Calculated properties

Bi6AgCo (R-3) by r²SCAN => lowest optical phonon at the zone centre (negative if imaginary) 31.37 cm⁻¹